At the r2SCAN level, N-site S in cubic Hf3Zn3N (Fd-3m, #227) (sublattice concentration 1/4) shows a length of lattice vector a of 12.09 angstrom, a mean dopant-site bond length (CN = 6) of 2.421 angstrom and a relative change in volume per atom of 3.731 %. According to r2SCAN, As-site N (next to 4 In) in monoclinic ordered In0.6Ga0.4As0.4Sb0.6 (C2, #5) (sublattice concentration 1/6) has a length of lattice vector a of 6.114 angstrom, a b-axis lattice constant of 30.82 angstrom, a unit-cell parameter c of 4.320 angstrom, a mean dopant-site bond length (CN = 4) of 2.242 angstrom and a relative change in volume per atom of -3.853 %. At the r2SCAN level, S-site Bi in stannite Ag2CdSnS4 (sublattice concentration 1/16) shows a length of lattice vector a of 5.774 angstrom, a unit-cell parameter c of 12.02 angstrom, a mean dopant-site bond length (CN = 4) of 2.843 angstrom and a relative change in volume per atom of 1.841 %. At the r2SCAN level, tetragonal BaIr4Si4 (I4/m, #87) shows a length of lattice vector a of 8.815 angstrom, a unit-cell parameter c of 4.081 angstrom, a density ρ of 10.67 g/cm3, a ⟨dNN⟩ of 2.465 angstrom and a closest atom–atom distance of 2.335 angstrom. According to r2SCAN, rhombohedral Ag7Cu3 (R-3m, #166) has a length of lattice vector a of 2.839 angstrom and a unit-cell parameter c of 67.34 angstrom. According to r2SCAN, tetragonal SrPtNiGa2 (P4/nmm, #129) has a length of lattice vector a of 4.336 angstrom and a unit-cell parameter c of 9.974 angstrom. According to PBEsol, Sc substituting for Ti in TiNiCuZn (F-43m) (1 in 8) has a length of lattice vector a of 5.871 angstrom, a mean dopant-site bond length (CN = 8) of 2.614 angstrom and a relative change in volume per atom of 1.141 %. According to r2SCAN, Ga-site Sn in trigonal SrGaSiH (P3m1, #156) (sublattice concentration 1/9) has a length of lattice vector a of 4.196 angstrom, a unit-cell parameter c of 4.996 angstrom and a relative change in volume per atom of 1.584 %. According to r2SCAN, Ir-site Pt in trigonal IrSn (P-3m1, #164) (sublattice concentration 1/18) has a length of lattice vector a of 3.996 angstrom, a unit-cell parameter c of 5.627 angstrom, a mean dopant-site bond length (CN = 8) of 2.756 angstrom and a relative change in volume per atom of 0.218 %. At the r2SCAN level, orthorhombic ordered In0.5Ga0.5As0.375Sb0.625 (Pmm2, #25) shows a length of lattice vector a of 4.360 angstrom, a b-axis lattice constant of 4.373 angstrom and a unit-cell parameter c of 24.75 angstrom. At the r2SCAN level, In-site Cd (site 1 of 3) in orthorhombic YSc2In3N6 (Pmm2, #25) (sublattice concentration 1/6) shows a length of lattice vector a of 3.302 angstrom, a b-axis lattice constant of 4.684 angstrom, a unit-cell parameter c of 9.791 angstrom, a mean dopant-site bond length (CN = 6) of 2.374 angstrom and a relative change in volume per atom of 0.331 %. At the r2SCAN level, Cu-site Al in orthorhombic SrCuO2 (Cmcm, #63) (sublattice concentration 1/8) shows a length of lattice vector a of 3.575 angstrom, a b-axis lattice constant of 16.09 angstrom, a unit-cell parameter c of 3.984 angstrom, a mean dopant-site bond length (CN = 4) of 1.798 angstrom and a relative change in volume per atom of 0.548 %.